- Al4NiSn2Y [R-3m, no. 166]: r2SCAN+rVV10 mean atomic volume 21 Å^3/atom